First-principles data

PBEsol ΔSCF on r²SCAN+rVV10 geometries gives a surface Ge atom (bonded to 3 Ge, and to C of the adsorbate; 0.3 Å below the adsorbate-free surface's top heavy atom; Ge-Ge 2.47 to 2.57 Å, Ge-adsorbate C 1.99 Å) beside the adsorbed product of the step ZnEt* → Zn* + Et* (earlier: ZnEt2 dissociates at its bond to Et) on clean Ge(100)-p(2×2) with buckled dimers (θ = 0.78 nm⁻²) (remark: its lab check passed, but had no case like this; a 3p hole stands in for the 3d one; the product may have lower forms) a core-level Ge 3d5/2 binding energy (from the vacuum level of the adsorbate-free surface, calibrated to one measured line) of 33.64 eV and a core-level Ge 3d5/2 binding-energy shift (relative to the substrate's own line) of -0.19 eV.